DFT results

Q: What does DFT (LDA) give for the AgAsNa<sub>2</sub>S<sub>4</sub> (100) surface (I-4) (thickness t = 10.5 Å) (remark: doubtful: it includes the strain energy of another functional's geometry)?
A: The surface energy is 0.25 J/m^2.

Experimentally, InTe (tetragonal, I4/mcm) has an electron mass of 0.09 m_e.
Task: estimate the HSEsol result for InTe (R-3m).
Answer: conduction-band effective mass 0.10 m0

Task: estimate the rVV10 result for CuO2F2 (C2/m) (remark: doubtful).
Answer: formation enthalpy -0.96 eV atom⁻¹

Task: estimate the HSE03 result for the CaP<sub>2</sub>SrZn (100) surface (Cmc2<sub>1</sub>) (thickness t = 8.2 Å).
Answer: electron affinity χ 2.68 eV

Q: What does DFT (PBEsol) give for a Ga<sub>Hg</sub> center in ordered Mg<sub>0.25</sub>Hg<sub>0.75</sub>Te (P-43m) (site fraction 1/12) (remark: doubtful)?
A: The energy of substitution is -0.09 eV.

Q: What does DFT (PBEsol) give for a neutral Bi<sub>Sn</sub> center in Bi<sub>4</sub>In<sub>5</sub>Sn<sub>2</sub> (P2/m) (supercell size: 33 atoms)?
A: The density of states N(E) averaged over approximately E<sub>F</sub> ± 0.4 eV is 0.490 states/eV per atom.

Task: estimate the SevenNet-l3i5 (machine-learned potential) result for Mo<sub>3</sub>RbSe<sub>3</sub> (P6<sub>3</sub>/m).
Answer: formation enthalpy -0.74 eV atom⁻¹

Q: What does SOGGA give for the CaPb (110) surface (P4/mmm) (thickness t = 5.0 Å)?
A: The WF is 2.70 eV.

Q: What does HISS give for the AgAlCu<sub>2</sub> (100) surface (Pmmn) (thickness t = 12.9 Å)?
A: The WF is 4.84 eV.

Task: estimate the DFT (r2SCAN) result for Mn5FeNi4 (P4/m).
Answer: density of states N(E) averaged over approximately E<sub>F</sub> ± 0.4 eV 0.395 states/eV per atom, spin polarisation near the Fermi level -21.96 % and maximum local spin moment 3.776 μB

Task: estimate the hybrid DFT (HSE06) result for ordered Sn<sub>0.8</sub>Ge<sub>0.2</sub>S<sub>0.9</sub>Se<sub>0.1</sub> (P1) (remark: doubtful: the k-points may have missed a band edge, or a crossing of bands).
Answer: computed HOMO-LUMO energy gap ΔE<sub>HL</sub> 0.188 eV

Task: estimate the hybrid DFT (HSE06) result for the FeHf<sub>2</sub>V<sub>3</sub> (10-10) surface (P6<sub>3</sub>/mmc) (thickness t = 13.3 Å).
Answer: WF 3.43 eV

Q: What does PBEsol+DMFT give for an Ir<sub>Ru</sub> center in B20 ruthenium monosilicide (Ir doping level: 25%)?
A: The largest persistent d-electron local moment in the paramagnet is 0.129 μB and the largest instantaneous d-shell magnetic moment is 1.423 μB.

Task: estimate the r2SCAN+SOC result for the MoNb<sub>8</sub> (100) surface (I4/mmm) (thickness t = 9.8 Å) (remark: doubtful: it includes the strain energy of another functional's geometry).
Answer: surface energy 2.49 J/m^2

Q: What does DFT (r2SCAN) give for an Ag<sub>Ge</sub> center in cristobalite-type germania (P4<sub>1</sub>2<sub>1</sub>2) (site fraction 1/8)?
A: The ⟨d<sub>NN</sub>⟩ (dopant site, 4-fold coordination) is 1.958 Å and the volume change per atom is 5.067 %.

Q: What does PET-OMAD-S (machine-learned potential) give for CuGaSn (R-3m)?
A: The C44 is 18.68 GPa, the ν (Hill average) is 0.399, the longitudinal sound speed in the polycrystalline material is 3.528 km s⁻¹, the transverse acoustic velocity v<sub>T</sub> in polycrystalline form is 1.449 km s⁻¹ and the Θ<sub>D</sub> (elastic) is 183.5 K.